Relaxed structures from a DFT study of Ta on Al's site in Al2O3 (R-3c)

They can include metastable forms and reference structures, such as a clean host or a free molecule. Learned potentials proposed many of the starting structures, and made any amorphous part.

A periodic cell (Al75O114Ta, charge -1, net moment 3 μB), relaxed in HSE06:
190
Lattice="4.7596 10.9917 -4.3321 7.1393 -9.6178 -4.3321 -11.8989 -1.374 -4.3321" pbc="T T T"
Ta 0 0 -11.1
Al 0.005 -2.768 -10.591
Al -2.399 1.38 -10.591
Al 2.396 1.388 -10.591
O -3.109 -5.381 -9.749
O -0.927 -4.141 -9.743
O -3.123 -2.866 -9.738
O 1.663 -2.873 -9.736
O 4.044 -1.272 -9.738
O -3.319 -0.003 -9.736
O 6.215 -0.002 -9.749
O 4.05 1.267 -9.743
O -3.122 2.874 -9.743
O 1.657 2.876 -9.736
O -0.921 4.138 -9.738
O -3.105 5.383 -9.749
O -0.755 -1.385 -9.621
O 1.577 0.038 -9.621
O -0.821 1.346 -9.621
Al -4.755 -5.485 -8.902
Al 0.003 -5.497 -8.905
Al -2.401 -1.387 -8.877
Al 2.402 -1.386 -8.877
Al 7.128 -1.376 -8.902
Al -4.761 2.746 -8.905
Al 0 2.773 -8.877
Al 4.759 2.751 -8.905
Al -2.372 6.861 -8.902
Al -4.768 -8.215 -8.43
Al -2.377 -4.123 -8.417
Al 2.38 -4.126 -8.425
Al -4.763 0.002 -8.426
Al 0 0 -8.412
Al 4.76 0.003 -8.417
Al 9.499 -0.022 -8.43
Al -2.382 4.12 -8.417
Al 2.384 4.124 -8.426
Al -4.73 8.237 -8.431
O -3.684 -9.404 -7.645
O -6.421 -8.343 -7.579
O -1.569 -8.314 -7.569
O -4.029 -6.724 -7.585
O 0.744 -6.744 -7.583
O -6.218 -5.49 -7.579
O -1.453 -5.494 -7.577
O 3.307 -5.493 -7.578
O -4.033 -4.223 -7.58
O 0.728 -4.229 -7.576
O 5.489 -4.233 -7.579
O -6.41 -2.637 -7.579
O 3.111 -2.645 -7.573
O 7.864 -2.64 -7.579
O -3.845 -1.372 -7.573
O 5.674 -1.382 -7.58
O 10.436 -1.39 -7.579
O -6.41 -0.117 -7.578
O 7.838 -0.127 -7.585
O -4.026 1.484 -7.576
O 5.485 1.488 -7.577
O 9.987 1.512 -7.645
O -6.212 2.727 -7.583
O 3.299 2.745 -7.576
O 7.985 2.798 -7.569
O -4.031 4.005 -7.577
O 0.735 4.016 -7.573
O 5.468 4.016 -7.583
O -6.416 5.516 -7.569
O -1.64 5.605 -7.58
O 3.104 5.61 -7.578
O -3.808 6.851 -7.585
O 0.922 6.87 -7.579
O -6.302 7.893 -7.645
O -1.645 8.13 -7.579
O -4.014 9.733 -7.579
O -1.673 -2.656 -7.536
O 0.932 -1.373 -7.549
O -1.655 -0.12 -7.549
O 3.138 -0.121 -7.536
O 0.724 1.494 -7.549
O -1.463 2.777 -7.536
Al -7.137 -6.867 -6.733
Al -2.374 -6.873 -6.744
Al 2.384 -6.866 -6.738
Al 4.758 -2.75 -6.735
Al -4.76 -2.745 -6.735
Al -0.003 -2.745 -6.733
Al 9.517 -2.748 -6.733
Al -7.138 1.368 -6.738
Al -2.375 1.375 -6.733
Al 2.379 1.37 -6.733
Al 7.139 1.381 -6.744
Al -4.765 5.492 -6.744
Al 0.003 5.496 -6.735
Al 4.755 5.498 -6.738
Al -2.378 9.615 -6.733
Al 2.365 -9.616 -6.269
Al -4.754 -5.492 -6.259
Al 0 -5.491 -6.257
Al 4.763 -5.495 -6.258
Al -7.14 -1.377 -6.258
Al 7.134 -1.372 -6.259
Al -4.755 2.746 -6.257
Al 4.756 2.745 -6.257
Al -9.509 2.76 -6.269
Al -2.378 6.864 -6.259
Al 2.378 6.872 -6.258
Al 7.145 6.856 -6.269
Al -2.376 -1.375 -6.242
Al 2.379 -1.37 -6.242
Al -0.002 2.745 -6.242
O 4 -9.731 -5.465
O -10.427 1.402 -5.465
O 6.428 8.329 -5.465
O 1.641 -8.123 -5.426
O 6.405 -8.119 -5.405
O -0.918 -6.859 -5.404
O 3.829 -6.863 -5.421
O -3.106 -5.599 -5.414
O 1.65 -5.6 -5.414
O 6.412 -5.596 -5.415
O -5.486 -4.009 -5.414
O -0.726 -4.01 -5.406
O 4.033 -4.012 -5.417
O -8.051 -2.754 -5.415
O -3.307 -2.746 -5.405
O 1.458 -2.747 -5.406
O 6.215 -2.747 -5.414
O -10.234 -1.487 -5.405
O -5.49 -1.487 -5.417
O -0.728 -1.487 -5.396
O 4.032 -1.491 -5.405
O -7.857 0.116 -5.421
O -3.108 0.111 -5.406
O 1.652 0.113 -5.396
O 6.403 0.11 -5.414
O -5.674 1.371 -5.414
O -0.923 1.374 -5.396
O 3.836 1.375 -5.406
O -7.855 2.641 -5.426
O -3.109 2.634 -5.406
O 1.65 2.636 -5.406
O 6.399 2.634 -5.404
O -5.48 4.225 -5.404
O -0.724 4.237 -5.405
O 4.025 4.229 -5.414
O -3.296 5.49 -5.414
O 1.458 5.498 -5.417
O 6.215 5.482 -5.426
O 4.029 6.747 -5.421
O -0.728 6.755 -5.414
O 1.641 8.35 -5.415
O 3.83 9.606 -5.405
Al 4.717 -8.25 -4.583
Al -2.379 -4.12 -4.57
Al 2.383 -4.115 -4.574
Al -9.502 0.04 -4.583
Al -4.754 -0.006 -4.574
Al 4.759 -0.001 -4.57
Al -2.378 4.121 -4.57
Al 2.373 4.121 -4.574
Al 4.786 8.21 -4.583
Al 0 0 -4.548
Al 2.356 -6.851 -4.091
Al -4.76 -2.75 -4.091
Al 0 -2.748 -4.084
Al 4.762 -2.747 -4.091
Al -7.11 1.385 -4.091
Al -2.379 1.374 -4.084
Al 2.38 1.373 -4.084
Al -0.001 5.497 -4.091
Al 4.755 5.465 -4.091
O 3.108 -5.373 -3.253
O 0.92 -4.129 -3.256
O 3.115 -2.86 -3.262
O -4.033 -1.268 -3.262
O -6.207 -0.005 -3.253
O -4.035 1.268 -3.256
O 3.116 2.86 -3.256
O 0.919 4.127 -3.262
O 3.1 5.378 -3.253
O -1.654 -2.859 -3.243
O 0.725 -1.263 -3.239
O -1.456 0.003 -3.239
O 3.303 -0.004 -3.243
O 0.731 1.259 -3.239
O -1.648 2.862 -3.243
Al -2.388 -1.365 -2.406
Al 2.377 -1.386 -2.406
Al 0.012 2.751 -2.406
Al 0 0 -1.882

A periodic cell (Al75O114Ta, charge -3, net moment 1 μB), relaxed in HSE06:
190
Lattice="4.7596 10.9917 -4.3321 7.1393 -9.6178 -4.3321 -11.8989 -1.374 -4.3321" pbc="T T T"
Al 0.016 -0.009 -11.085
Al 0.013 -2.761 -10.573
Al -2.372 1.377 -10.599
Al 2.393 1.358 -10.577
O -3.126 -5.387 -9.767
O -0.969 -4.144 -9.794
O -3.119 -2.858 -9.758
O 4.062 -1.217 -9.781
O -3.298 -0.001 -9.755
O 1.64 -2.867 -9.673
O -0.731 -1.268 -9.75
O 1.459 -0.002 -9.742
O 6.225 0.019 -9.745
O -0.731 1.253 -9.743
O 4.045 1.291 -9.743
O -3.099 2.838 -9.729
O 1.654 2.857 -9.74
O -0.906 4.107 -9.742
O -3.074 5.339 -9.699
O -5.45 6.864 -9.609
Al -0.008 -5.538 -9.003
Al -4.752 -5.495 -8.899
Al -2.379 -1.384 -8.918
Al 7.128 -1.366 -8.906
Al 2.426 -1.349 -8.888
Al 0 2.74 -8.907
Al -4.752 2.752 -8.905
Al 4.761 2.767 -8.906
Al -2.378 6.861 -8.892
Al -4.722 8.234 -8.498
Al -4.778 -8.251 -8.416
Al -2.377 -4.151 -8.44
Al -4.759 0 -8.432
Al 0.009 -0.011 -8.431
Al 4.764 0.021 -8.432
Al 9.52 -0.007 -8.413
Al -2.381 4.123 -8.409
Al 2.378 4.141 -8.431
Al 2.255 -3.962 -8.044
O 0.503 -4.356 -7.762
O 3.331 -2.528 -7.762
O -1.644 -8.36 -7.578
O -6.421 -8.347 -7.558
O -4.042 -6.769 -7.574
O 0.707 -6.801 -7.592
O -1.538 -5.572 -7.625
O -6.18 -5.514 -7.573
O 3.254 -5.443 -7.552
O -4.027 -4.236 -7.586
O 5.492 -4.218 -7.574
O -6.393 -2.636 -7.597
O -1.677 -2.646 -7.624
O 7.869 -2.632 -7.59
O -3.842 -1.377 -7.595
O 0.925 -1.358 -7.577
O 10.431 -1.382 -7.572
O 5.725 -1.335 -7.581
O -6.403 -0.116 -7.594
O -1.658 -0.108 -7.597
O 3.127 -0.065 -7.615
O 7.882 -0.101 -7.574
O -4.031 1.478 -7.587
O 0.721 1.502 -7.598
O 5.498 1.504 -7.583
O 10.253 1.49 -7.584
O -6.225 2.717 -7.607
O -1.459 2.751 -7.573
O 3.307 2.77 -7.591
O 8.062 2.756 -7.587
O -4.034 3.993 -7.582
O 0.729 4.02 -7.584
O 5.485 4.022 -7.58
O -1.623 5.605 -7.591
O 3.121 5.621 -7.588
O 0.928 6.868 -7.585
O -6.407 8.116 -7.562
O -1.621 8.123 -7.571
O -3.844 -9.585 -7.53
O -6.424 5.58 -7.527
O -3.822 6.868 -7.543
O -4.012 9.74 -7.537
Al -0.036 -2.829 -6.754
Al 9.517 -2.752 -6.75
Al -7.145 1.352 -6.754
Al 2.392 1.377 -6.778
Al -7.147 -6.868 -6.727
Al -2.404 -6.892 -6.74
Al 2.344 -6.855 -6.726
Al -4.763 -2.751 -6.744
Al 4.795 -2.705 -6.746
Al -2.387 1.373 -6.743
Al 7.146 1.39 -6.748
Al 0.001 5.507 -6.74
Al 4.776 5.526 -6.747
Al -2.375 9.606 -6.745
Al -4.746 5.479 -6.63
Al 2.358 -9.597 -6.262
Al -4.753 -5.505 -6.251
Al -0.049 -5.525 -6.319
O 1.732 -3.259 -6.296
Al -2.387 -1.381 -6.285
Al 7.153 -1.359 -6.264
Al -9.539 2.739 -6.273
Al -4.77 2.743 -6.269
Al 0.002 2.767 -6.261
Al 4.765 2.768 -6.265
Al -2.391 6.87 -6.257
Al 2.374 6.88 -6.269
Al 4.736 -5.463 -6.243
Al -7.176 -1.413 -6.248
Al 7.179 6.867 -6.239
Al 2.312 -1.462 -6.135
O -0.735 -4.055 -5.506
O -0.729 -1.522 -5.512
O 1.652 0.208 -5.489
O -7.883 2.607 -5.451
O 1.664 2.686 -5.453
O -5.512 4.176 -5.467
O -3.263 5.481 -5.468
O 3.994 -9.73 -5.394
O 1.643 -8.132 -5.412
O 6.379 -8.027 -5.387
O -0.939 -6.879 -5.423
O 3.82 -6.855 -5.418
O -3.108 -5.605 -5.407
O 1.609 -5.638 -5.41
O 6.397 -5.561 -5.417
O -5.476 -4.018 -5.419
O 4.046 -3.984 -5.393
O -8.003 -2.756 -5.37
O -3.297 -2.746 -5.425
O 6.239 -2.735 -5.416
O -5.489 -1.494 -5.431
O 4.061 -1.477 -5.433
O -7.863 0.111 -5.422
O -3.133 0.114 -5.45
O 6.42 0.124 -5.423
O -10.441 1.404 -5.388
O -5.688 1.357 -5.433
O -0.941 1.384 -5.434
O 3.854 1.397 -5.432
O -3.124 2.641 -5.409
O 6.42 2.641 -5.424
O -0.731 4.239 -5.41
O 4.03 4.243 -5.423
O 1.456 5.508 -5.422
O 6.215 5.483 -5.412
O -0.732 6.762 -5.409
O 4.026 6.753 -5.412
O 1.609 8.349 -5.423
O 3.758 9.533 -5.37
O -10.164 -1.418 -5.242
Al 2.255 -3.967 -4.687
Al -0.02 -0.033 -4.735
Al 4.758 -8.233 -4.59
Al -2.303 -4.098 -4.6
Al -4.772 -0.012 -4.587
Al 4.769 0.007 -4.586
Al 2.381 4.141 -4.583
Al -2.426 4.169 -4.573
O 1.69 -2.068 -4.477
Al -9.506 0.033 -4.523
Al 4.79 8.21 -4.536
Al 2.382 -6.823 -4.088
Al -4.757 -2.767 -4.103
Al 4.794 -2.779 -4.082
Al -7.137 1.356 -4.104
Al -2.433 1.417 -4.09
Al 2.376 1.404 -4.143
Al -0.011 5.5 -4.095
Al 4.773 5.489 -4.089
Al 0.073 -2.392 -3.687
O -4.072 -1.262 -3.259
O -6.226 -0.01 -3.259
O 3.33 0.015 -3.303
O -4.085 1.286 -3.26
O 0.754 1.435 -3.294
O -1.693 2.902 -3.252
O 3.108 2.863 -3.269
O 3.104 5.378 -3.264
O 3.108 -5.41 -3.21
O 0.924 -4.084 -3.243
O -1.69 -2.848 -3.247
O -1.683 0.058 -3.234
O 0.915 4.147 -3.246
O 3.31 -2.956 -3.085
Al 2.319 -1.463 -2.81
Al -2.458 -1.364 -2.398
Al -0.041 2.786 -2.372
Ta 0.163 -0.195 -2.179

A periodic cell (Al75O114Ta, charge -4), relaxed in HSE06:
190
Lattice="4.7596 10.9917 -4.3321 7.1393 -9.6178 -4.3321 -11.8989 -1.374 -4.3321" pbc="T T T"
Al 0.025 0.035 -10.971
Al 0.001 -2.725 -10.603
Al -2.385 1.376 -10.607
Al 2.393 1.363 -10.607
O -0.719 -1.244 -9.863
O -3.389 0.003 -9.853
O -0.73 1.374 -9.924
O -3.114 -2.862 -9.76
O 1.663 -2.854 -9.759
O 4.052 -1.253 -9.754
O 1.544 -0.002 -9.839
O 6.231 0.006 -9.757
O 4.052 1.256 -9.762
O -3.123 2.869 -9.756
O -0.922 4.135 -9.757
O -3.117 -5.384 -9.74
O -0.924 -4.113 -9.742
O 1.651 2.846 -9.743
O -3.102 5.389 -9.74
Al -2.342 -1.286 -9.035
Al -4.765 -5.5 -8.893
Al -0.009 -5.49 -8.882
Al 7.155 -1.362 -8.906
Al 2.369 -1.322 -8.939
Al -0.032 2.67 -8.926
Al 4.761 2.727 -8.905
Al -4.78 2.766 -8.9
Al -2.379 6.89 -8.9
Al 9.537 0.013 -8.455
Al -4.757 -8.263 -8.431
Al -2.387 -4.167 -8.381
Al 2.389 -4.097 -8.411
Al -4.806 0.046 -8.435
Al 4.765 -0.009 -8.436
Al 2.371 4.113 -8.423
Al -2.387 4.164 -8.438
Al -4.77 8.258 -8.424
O -1.966 0.433 -7.925
Al -0.26 -0.243 -7.798
O -3.813 -9.619 -7.616
O -1.642 -8.381 -7.58
O -6.431 -8.333 -7.641
O -4.037 -6.772 -7.576
O 0.753 -6.784 -7.576
O -1.438 -5.638 -7.62
O -6.221 -5.504 -7.585
O 3.31 -5.473 -7.568
O -4.078 -4.252 -7.591
O 0.765 -4.283 -7.563
O 5.513 -4.227 -7.579
O 3.202 -2.664 -7.593
O -6.435 -2.635 -7.574
O 7.87 -2.632 -7.579
O 1.116 -1.482 -7.595
O 5.697 -1.372 -7.588
O 10.433 -1.381 -7.609
O -4.087 -1.309 -7.588
O -6.477 -0.082 -7.604
O 3.145 -0.102 -7.586
O 7.867 -0.11 -7.609
O 0.673 1.467 -7.572
O 5.479 1.484 -7.596
O 10.24 1.496 -7.617
O -4.161 1.586 -7.58
O 3.287 2.724 -7.579
O -6.283 2.79 -7.567
O 8.047 2.751 -7.605
O -1.462 2.889 -7.564
O 0.736 4.021 -7.577
O 5.479 3.994 -7.582
O -4.059 4.065 -7.604
O -6.421 5.617 -7.573
O -1.655 5.641 -7.58
O -3.828 6.894 -7.574
O 0.911 6.857 -7.565
O -6.408 8.135 -7.607
O -1.636 8.142 -7.58
O -3.99 9.728 -7.618
O 3.085 5.55 -7.521
O -1.621 -3.252 -7.16
Al 2.342 1.343 -6.753
Al 7.123 1.376 -6.764
Al -2.366 9.625 -6.752
Al -7.12 -6.883 -6.744
Al -2.384 -6.908 -6.734
Al 2.397 -6.863 -6.735
Al 0.021 -2.786 -6.712
Al 4.794 -2.756 -6.735
Al -4.754 -2.72 -6.726
Al 9.516 -2.728 -6.719
Al -7.183 1.387 -6.748
Al -2.469 1.559 -6.711
Al -4.765 5.526 -6.733
Al -0.002 5.512 -6.743
Al 4.749 5.467 -6.728
Ta -2.158 -1.283 -6.569
Al 2.395 -9.614 -6.281
Al -4.755 -5.488 -6.252
Al 4.775 -5.507 -6.256
Al -7.147 -1.364 -6.269
Al 2.415 -1.435 -6.256
Al 7.14 -1.354 -6.251
Al 4.721 2.73 -6.257
Al -9.534 2.754 -6.257
Al -4.831 2.788 -6.259
Al -0.007 2.818 -6.276
Al -2.372 6.887 -6.258
Al 2.375 6.859 -6.275
Al 0.008 -5.546 -6.237
Al 7.15 6.851 -6.235
O 6.351 0.123 -5.463
O 4.037 -9.728 -5.442
O 1.654 -8.151 -5.41
O 6.415 -8.141 -5.448
O -0.923 -6.931 -5.413
O 3.849 -6.882 -5.426
O 1.692 -5.655 -5.405
O -3.094 -5.622 -5.421
O 6.424 -5.603 -5.419
O -5.519 -4.021 -5.419
O 4.081 -4.034 -5.397
O -3.37 -2.796 -5.379
O 1.592 -2.842 -5.411
O -8.055 -2.747 -5.419
O 6.227 -2.742 -5.417
O -10.233 -1.496 -5.416
O -5.531 -1.475 -5.387
O 4.049 -1.498 -5.41
O -7.887 0.118 -5.429
O 1.604 0.079 -5.443
O -3.2 0.334 -5.429
O -10.434 1.396 -5.396
O -5.732 1.396 -5.415
O 3.797 1.359 -5.423
O -7.882 2.64 -5.424
O 1.636 2.639 -5.426
O 6.367 2.655 -5.423
O -3.184 2.773 -5.426
O 4.018 4.222 -5.405
O -5.511 4.26 -5.412
O -0.727 4.302 -5.412
O -3.299 5.522 -5.419
O 1.458 5.499 -5.394
O 6.206 5.483 -5.402
O -0.726 6.785 -5.412
O 4.035 6.752 -5.404
O 6.447 8.319 -5.366
O 1.648 8.355 -5.422
O 3.834 9.622 -5.446
O -0.979 1.638 -5.34
O -0.595 -4.254 -5.183
O -0.576 -1.859 -5.226
Al -0.32 -0.092 -5.17
Al 4.785 -8.256 -4.591
Al 2.436 -4.169 -4.562
Al -2.32 -4.105 -4.64
Al -9.534 -0.012 -4.585
Al -4.762 0.019 -4.608
Al 4.736 0.006 -4.572
Al 2.369 4.103 -4.565
Al -2.38 4.16 -4.567
Al 4.766 8.27 -4.581
Al 2.382 -6.889 -4.1
Al -4.734 -2.753 -4.102
Al 4.77 -2.746 -4.08
Al 2.289 1.325 -4.1
Al -7.146 1.375 -4.098
Al -2.387 1.395 -4.091
Al 0.012 5.51 -4.096
Al 4.734 5.521 -4.085
Al 0.085 -2.838 -3.975
O -4.023 -1.248 -3.264
O -6.211 0.009 -3.256
O -1.456 -0.025 -3.334
O 3.286 -0.016 -3.262
O 3.077 2.859 -3.26
O 3.131 -5.412 -3.244
O 0.991 -4.182 -3.172
O -1.652 -2.922 -3.201
O 3.147 -2.892 -3.221
O -4.034 1.284 -3.231
O 0.756 1.303 -3.187
O -1.672 2.889 -3.227
O 0.912 4.13 -3.245
O 3.089 5.394 -3.241
O 0.789 -1.378 -3.131
Al -2.354 -1.382 -2.452
Al 2.4 -1.4 -2.388
Al 0 2.734 -2.406
Al 0.038 -0.022 -2.086
